Calculations on B2 WTa with PBEsol+SOC yield a ħω_ph at 50% of cumulative ρ(77 K) of 18 meV. Calculations on eta-AuSn4 (Ccce) with PBEsol+SOC yield a ħω_ph at 50% of cumulative ρ(77 K) of 6.3 meV. Calculations on Sc4Rh7Ge6 (Im-3m) with r2SCAN yield a ħω_ph at 50% of cumulative ρ(77 K) of 17 meV. With PBEsol+SOC, we obtain for tetragonal Ir2CaGe2 (#139) a ħω_ph at 50% of cumulative ρ(77 K) of 12 meV. Calculations on Lu4Ir7Ge6 (Im-3m) with r2SCAN yield a ħω_ph at 50% of cumulative ρ(77 K) of 15 meV. With PBEsol+SOC, we obtain for Ba5Al5Pb (P-6m2) a ħω_ph at 50% of cumulative ρ(77 K) of 8.5 meV. Calculations on Ba3BiO (Pm-3m) with PBEsol+SOC yield a ħω_ph at 50% of cumulative ρ(77 K) of 8.1 meV. Calculations on hexagonal AlTi4CN2 (#194) with r2SCAN yield a ħω_ph at 50% of cumulative ρ(77 K) of 29 meV. With PBEsol+SOC, we obtain for ThSe (Fm-3m) a ħω_ph at 50% of cumulative ρ(77 K) of 6.3 meV. Calculations on CsCl-type AuY with r2SCAN yield a ħω_ph at 50% of cumulative ρ(77 K) of 4.7 meV. Calculations on Heusler ScCu2In (Fm-3m) with r2SCAN yield a ħω_ph at 50% of cumulative ρ(77 K) of 10 meV. Calculations on YNiGa4 (Cmcm) with r2SCAN yield a ħω_ph at 50% of cumulative ρ(77 K) of 12 meV.